Calculated properties

- AuInGeSe2S2 (C2), -1.6% uniaxial strain along [100]: GLLB-SC computed smallest direct gap 1.639 eV
- C19H15NO6S4 (P-1), at 0.5 GPa: r2SCAN+D3(BJ) (remark: doubtful: the cell isn't fully relaxed) computed band gap 0.90 eV